ordered Ca0.5Sr0.5HfO3 in Pmm2 by DFT (PBE) => wavenumber of the lowest-lying optical phonon at the Brillouin zone centre (negative if imaginary) 65.82 cm⁻¹
ReSTe in P6_3mc by PBE+D3(BJ) => wavenumber of the lowest-lying optical phonon at the Brillouin zone centre (negative if imaginary) 23.86 cm⁻¹
Pt2Si3 in P63/mmc, -2.25% biaxial strain in the (0001) plane, other dimensions held by MACE-MPA-0 (machine-learned potential) => wavenumber of the lowest-lying optical phonon at the Brillouin zone centre (negative if imaginary) 47.41 cm⁻¹
ordered Cs0.5Rb0.5Cl in P4/mmm by DFT (PBEsol) => wavenumber of the lowest-lying optical phonon at the Brillouin zone centre (negative if imaginary) 34.20 cm⁻¹, mean clamped-ion dielectric constant 2.860, n∞ (orientational average) 1.691, Δn (ne − no) 0.003
TeSe in P4/mmm, under uniaxial strain of -2.25% in the [110] direction, other dimensions fixed by DFT (PBEsol) => wavenumber of the lowest-lying optical phonon at the Brillouin zone centre (negative if imaginary) 87.23 cm⁻¹
Li2IrGa in F-43m by PET-OMAD-S (machine-learned potential) => wavenumber of the lowest-lying optical phonon at the Brillouin zone centre (negative if imaginary) 172.5 cm⁻¹
RuCo8Ni in P3m1 by PET-OMat-S (machine-learned potential) => wavenumber of the lowest-lying optical phonon at the Brillouin zone centre (negative if imaginary) 46.20 cm⁻¹
Ca4CCl4 in I4/mmm by PET-OMAD-S (machine-learned potential) => wavenumber of the lowest-lying optical phonon at the Brillouin zone centre (negative if imaginary) 48.02 cm⁻¹
ZnSn5Se6 in Cmm2 by PET-MAD-S 1.6 (machine-learned potential) => wavenumber of the lowest-lying optical phonon at the Brillouin zone centre (negative if imaginary) -46.62 cm⁻¹
ordered MgS0.5Te0.5 in P3m1 by DFT (PBEsol) => wavenumber of the lowest-lying optical phonon at the Brillouin zone centre (negative if imaginary) 28.08 cm⁻¹, mean clamped-ion dielectric constant 5.077, n∞ (orientational average) 2.253
AsSbSeTe2, two-dimensional crystal by DFT (PBEsol) => wavenumber of the lowest-lying optical phonon at the Brillouin zone centre (negative if imaginary) 51.15 cm⁻¹
alpha-SnSe in Pnma, -1.6% biaxial strain in the (100) plane by DFT (LDA) => wavenumber of the lowest-lying optical phonon at the Brillouin zone centre (negative if imaginary) 31.75 cm⁻¹
CaGeCS in Pmm2 by DFT (PBE) => wavenumber of the lowest-lying optical phonon at the Brillouin zone centre (negative if imaginary) 88.66 cm⁻¹
PtZnSi in F-43m by DFT (PBEsol) => wavenumber of the lowest-lying optical phonon at the Brillouin zone centre (negative if imaginary) 192.7 cm⁻¹
ScGaAlN3 in P3m1 by DFT (PBEsol) => wavenumber of the lowest-lying optical phonon at the Brillouin zone centre (negative if imaginary) 96.51 cm⁻¹
BaZrO3 in I4/mcm, [001] axis strained uniaxially by -0.5% by SevenNet-0 (machine-learned potential) => wavenumber of the lowest-lying optical phonon at the Brillouin zone centre (negative if imaginary) -27.99 cm⁻¹